Computed values

compound  space group  system  experimental value  theory  result
monoclinic Hf2 Se4 Te2 Ti1  C2/m, #12  -  -  r2SCAN+D3(BJ)  unit-cell parameter a 14.69 Å; cell length b 3.749 Å; lattice constant c 8.993 Å; calculated density 6.862 g/cm³; average nearest-neighbor distance 2.657 Å; β (conventional cell) 107.5 deg
rhombohedral ordered Ga₀.₂Al₀.₈As₀.₂Sb₀.₈  R3m, #160  biaxially strained by +1.5% in the (0001) plane  -  DFT (PBEsol)  unit-cell parameter a 4.355 Å; lattice constant c 52.01 Å; calculated density 4.312 g/cm³; average nearest-neighbor distance 2.617 Å; shortest bond length from Al to its first coordination sphere 2.461 Å; maximum distance from Al to its first-shell neighbors 2.668 Å
tetragonal Al1 Cu1 Zn2  I4̄m2, #119  -  -  r2SCAN meta-GGA  unit-cell parameter a 3.798 Å; lattice constant c 7.589 Å; calculated density 6.712 g/cm³; average nearest-neighbor distance 2.684 Å
MgTe2  Pnnm  -  -  r2SCAN meta-GGA  unit-cell parameter a 5.807 Å; cell length b 7.107 Å; lattice constant c 4.440 Å; calculated density 5.066 g/cm³; average nearest-neighbor distance 2.825 Å
famatinite (Cu₃SbS₄)  -  -  a = 5.38 Å (298 K), density = 4.687 g/cm³ (famatinite, 299 K, X-ray density)  r2SCAN meta-GGA  unit-cell parameter a 5.370 Å; lattice constant c 10.74 Å; calculated density 4.723 g/cm³; average nearest-neighbor distance 2.307 Å
monoclinic As1 Cl2 F1  Cm, #8  under 1.5 GPa pressure  -  rVV10  unit-cell parameter a 5.874 Å; cell length b 10.21 Å; lattice constant c 4.044 Å; calculated density 3.035 g/cm³; average nearest-neighbor distance 2.040 Å; shortest bond length from Cl to its first coordination sphere 2.259 Å
hexagonal As1 Ge2 Ti3 Zr3  P6̄2m, #189  biaxially strained by +2% in the (0001) plane  -  r2SCAN meta-GGA  unit-cell parameter a 7.182 Å; lattice constant c 3.687 Å; calculated density 6.426 g/cm³; average nearest-neighbor distance 2.708 Å; shortest bond length from Ge to its first coordination sphere 2.737 Å; maximum distance from Ge to its first-shell neighbors 2.860 Å
rhombohedral ordered Cd₀.₁₂₅Hg₀.₅Zn₀.₃₇₅Te  R3m, #160  -  -  r2SCAN meta-GGA  unit-cell parameter a 4.519 Å; lattice constant c 89.04 Å; calculated density 6.744 g/cm³; average nearest-neighbor distance 2.741 Å
monoclinic Bi2 In2 Sn1  C2/m, #12  biaxially strained by -0.5% in the (100) plane  -  r2SCAN meta-GGA  unit-cell parameter a 9.165 Å; cell length b 5.906 Å; lattice constant c 11.50 Å; calculated density 8.612 g/cm³; average nearest-neighbor distance 3.170 Å; shortest bond length from Sn to its first coordination sphere 3.094 Å
monoclinic Ba2 S2 Se1  C2/m, #12  -  -  r2SCAN meta-GGA  unit-cell parameter a 8.108 Å; cell length b 6.063 Å; lattice constant c 6.471 Å; calculated density 4.429 g/cm³; average nearest-neighbor distance 2.821 Å; β (conventional cell) 100.0 deg
cubic Pt1 Si1 Ti1  F4̄3m, #216  -  -  r2SCAN meta-GGA  unit-cell parameter a 5.870 Å; calculated density 8.900 g/cm³; average nearest-neighbor distance 2.542 Å; Si–neighbour distance averaged over the 4 closest atoms 2.542 Å
CrNi5  P4/mmm  -  -  r2SCAN meta-GGA  unit-cell parameter a 2.455 Å; lattice constant c 10.57 Å; calculated density 8.998 g/cm³; average nearest-neighbor distance 2.451 Å
hexagonal Pd2 Si3  P6₃/mmc, #194  +2.4% axial strain in the [0001] direction  -  r2SCAN meta-GGA  unit-cell parameter a 3.828 Å; lattice constant c 12.49 Å; calculated density 6.227 g/cm³; average nearest-neighbor distance 2.479 Å; shortest bond length from Si to its first coordination sphere 2.453 Å; maximum distance from Si to its first-shell neighbors 2.585 Å
Hf4S5Te3  Pm  +0.8% uniaxial strain along [100]  -  r2SCAN+D3(BJ)  unit-cell parameter a 6.526 Å; cell length b 3.753 Å; lattice constant c 12.78 Å; calculated density 6.675 g/cm³; average nearest-neighbor distance 2.622 Å; shortest bond length from Te to its first coordination sphere 2.878 Å
monoclinic Se6 Sn2 Ti1  C2/m, #12  biaxially strained by -3% in the (001) plane  -  r2SCAN+rVV10  unit-cell parameter a 13.45 Å; cell length b 3.628 Å; lattice constant c 9.307 Å; calculated density 5.765 g/cm³; average nearest-neighbor distance 2.615 Å; shortest bond length from Sn to its first coordination sphere 2.653 Å
tetragonal F1 H2 Mg1 Rb1  P4/mmm, #123  +1.5% axial strain in the [110] direction  -  r2SCAN meta-GGA  unit-cell parameter a 4.110 Å; lattice constant c 4.081 Å; calculated density 3.151 g/cm³; average nearest-neighbor distance 2.215 Å; shortest bond length from F to its first coordination sphere 2.040 Å; maximum distance from F to its first-shell neighbors 2.040 Å
rutile SnO2  P42/mnm  at 10 GPa  SnO2 (P42/mnm) at ambient pressure: a = 4.74 Å, density = 7 g/cm³ (288 to 298 K)  DFT (PBEsol)  unit-cell parameter a 4.681 Å; lattice constant c 3.190 Å; calculated density 7.161 g/cm³; average nearest-neighbor distance 2.023 Å; shortest bond length from Sn to its first coordination sphere 2.023 Å; maximum distance from Sn to its first-shell neighbors 2.049 Å
Ti2VSi6  C222  -  -  r2SCAN meta-GGA  unit-cell parameter a 4.635 Å; cell length b 8.072 Å; lattice constant c 6.472 Å; calculated density 4.323 g/cm³; average nearest-neighbor distance 2.520 Å
tetragonal Ge2 Ru3 Zn1  P4/mmm, #123  -  -  r2SCAN meta-GGA  unit-cell parameter a 2.999 Å; lattice constant c 9.021 Å; calculated density 10.52 g/cm³; average nearest-neighbor distance 2.559 Å; Ge–neighbour distance averaged over the 8 closest atoms 2.575 Å
trigonal Cd3 Mg3 Se5 Te1  P3m1, #156  -1.6% axial strain in the [0001] direction  -  HSE06 hybrid DFT  unit-cell parameter a 4.361 Å; lattice constant c 20.76 Å; calculated density 4.529 g/cm³; average nearest-neighbor distance 2.615 Å; shortest bond length from Se to its first coordination sphere 2.566 Å; maximum distance from Se to its first-shell neighbors 2.656 Å
HfSnS2Te2  P3m1  +1% uniaxial strain along [11-20]  -  r2SCAN+D3(BJ)  unit-cell parameter a 3.834 Å; lattice constant c 12.88 Å; calculated density 6.201 g/cm³; average nearest-neighbor distance 2.683 Å; shortest bond length from S to its first coordination sphere 2.548 Å; maximum distance from S to its first-shell neighbors 2.643 Å
trigonal Si5 Sn1  P3m1, #156  biaxially strained by +1.5% in the (0001) plane  -  r2SCAN meta-GGA  unit-cell parameter a 4.036 Å; lattice constant c 9.722 Å; calculated density 3.138 g/cm³; average nearest-neighbor distance 2.395 Å; shortest bond length from Si to its first coordination sphere 2.343 Å; maximum distance from Si to its first-shell neighbors 2.600 Å
PtPdAgIn  Pmmm  -  -  r2SCAN meta-GGA  unit-cell parameter a 3.826 Å; cell length b 4.140 Å; lattice constant c 4.197 Å; calculated density 13.09 g/cm³; average nearest-neighbor distance 2.819 Å
hexagonal WC  -  biaxially strained by -3% in the (112̄0) plane  unstrained WC (hP2, P-6m2): a = 2.91 Å; unstrained WC (simple hexagonal, P-6m2): density = 15.7 g/cm³  r2SCAN meta-GGA  unit-cell parameter a 2.861 Å; lattice constant c 2.751 Å; calculated density 16.28 g/cm³; average nearest-neighbor distance 2.148 Å; shortest bond length from C to its first coordination sphere 2.148 Å; maximum distance from C to its first-shell neighbors 2.175 Å